First-principles data

According to HISS, Lu4Al3N7 (space group R3m) has a calculated band gap of 1.65 eV.
At the PET-OMAD-S (machine-learned potential) level, AsGe₄Sb₃Sr₂ (space group No. 8) (in the Sr₂Sn₄Sb₃As lattice) (remark: without LO-TO splitting) shows a highest Γ-point phonon frequency of 168 cm^-1.
At the MACE-MPA-0 (machine-learned potential) level, MgPb₄S₄Se (space group No. 166) shows a V/N of 25.9 Å³ per atom.
At the DFT (PBEsol) level, AuIRb₂ (space group No. 225) shows a hole eff. mass (directional harmonic avg.) of 0.702 m₀, a G_Hill of 8.04 GPa, an aggregate Young's modulus Y (VRH) of 20.36 GPa, a c11 of 27.32 GPa and a c12 of 8.09 GPa.
At the SG4 level, Bi₂Ni (space group No. 12) (P = 1.5 GPa) shows a V/N of 22.3 Å³ per atom.
According to r2SCAN meta-GGA, F₆In₂Ti (space group No. 12) (under +3% shear between [001] and [010]) (remark: doubtful: it relaxed to a cell whose proportions differ from the given one's by over 8%) has an elastic strain energy of 0.174 meV per atom and a shear stress of 0.107 GPa.
At the r2SCAN+D3(BJ)-ATM level, O₃ScY (space group No. 74) shows a min. optical phonon freq. at Γ (imag. as negative) of -102.4 cm^-1, a direction-averaged optical dielectric constant of 4.348 and a n_avg (long-wavelength limit, mean over directions) of 2.085.
According to DFT (PBEsol), NaLaAuP (space group F-43m) has a bulk modulus B of 65 GPa.
According to HSE06+BSE, Mg₃O₄Zn (space group No. 44) (P = 8 GPa) has a refractive index n at 589 nm with electron-hole interaction of 1.810.
According to DFT (PBEsol), O₆SnSrW (space group No. 149) has a calculated direct band gap of 2.700 eV.
At the HSE06 hybrid DFT level, AlMgY₂ (space group No. 71) shows a V/N of 24.9 Å³ per atom.
At the PET-OMat-S (machine-learned potential) level, Pb₄SSnTe₄ (space group No. 166) shows a G_Hill of 19.48 GPa, an aggregate Young's modulus Y (VRH) of 50.22 GPa, a c11 of 64.46 GPa, a c12 of 23.16 GPa, a c13 of 32.26 GPa and a c33 of 52.77 GPa.
According to r2SCAN meta-GGA, AgPdSn (space group Amm2) has an E_form of -0.18 eV atom⁻¹.
According to r2SCAN meta-GGA, 1T-PdSe₂ (under +0.75% shear between [0001] and [11̄00]) has a min. optical phonon freq. at Γ (imag. as negative) of 132.2 cm^-1.
At the evGW0@r2SCAN level, Cd₂MgS₃ (space group No. 186) shows a calculated direct band gap of 3.017 eV.
According to vdW-DF3-opt2, AlFe₄Si₂V (space group No. 166) (-2.25% biaxial strain parallel to (101̄0)) has a calculated direct band gap of 0.239 eV.
At the r2SCAN meta-GGA level, AgGa₂KS₄ (space group No. 121) shows a ρ_calc of 3.615 g/cm3, an average nearest-neighbour interatomic distance of 2.424 Å, a length of lattice vector a of 5.310 Å, a length of lattice vector c of 13.51 Å and an average distance from the K site to its 4 nearest neighbors of 2.892 Å.
At the rVV10 level, S₄SeZr (space group No. 10) shows an E_form of -0.74 eV atom⁻¹.
According to r2SCAN meta-GGA, Rb2AgIrCl6 (space group I4/m) has a G_Hill of 8.33 GPa, an aggregate Young's modulus Y (VRH) of 23.15 GPa, a c11 of 49.96 GPa, a c12 of 25.19 GPa and a c13 of 30.77 GPa.
According to DFT (PBEsol), Al₂N₃P₃Si₂Sr₂ (space group No. 1) has a static εr of 15.1.
According to HSE06 hybrid DFT, CGe₄Si₅ (space group No. 160) (-2% uniaxial deformation along [0001]) has a calculated band gap of 0.00 eV.
According to r2SCAN meta-GGA, SiSn (space group P63mc) (-0.5% biaxial strain in the (0001) plane) (remark: without LO-TO splitting) has a highest Γ-point phonon frequency of 355 cm^-1.
At the DFT (PBEsol) level, Sc2GaAlN4 (space group P4/mmm) (+1.2% biaxial strain in the (001) plane) shows a V/N of 10.3 Å³ per atom.
At the HSE06 hybrid DFT level, Ba₂F₆Pb (space group No. 71) (+1.6% biaxial strain parallel to (010)) shows a V/N of 19.5 Å³ per atom.
According to HISS+SOC, AuCoP (space group No. 129) has a calculated band gap of 0.00 eV.
According to r2SCAN meta-GGA, CaO₆PbS (space group No. 149) has an E_form of -1.42 eV atom⁻¹.
At the PBEsol+DMFT level, Ag₃Ti (space group No. 194) shows a calculated band gap of 0.00 eV.
According to HSE06 hybrid DFT, D019 Co₃W (-1% biaxial strain parallel to (0001)) has a calculated band gap of 0.00 eV.
At the DFT (PBEsol) level, Ag₂Br₃INa₂ (space group No. 5) shows a direction-averaged optical dielectric constant of 3.418 and a n_avg (long-wavelength limit, mean over directions) of 1.849.
According to MACE-MPA-0 (machine-learned potential), Ti4ZnInP2 (space group P-6m2) has a bulk modulus B of 103 GPa.
At the r2SCAN+SOC level, Pb₂SSe₂Sn₂Te (space group No. 25) shows an E_form of -0.42 eV atom⁻¹.
At the revTPSS level, Mg₃O₅Zn₂ (space group No. 166) (P = 6 GPa) shows a calculated band gap of 3.13 eV.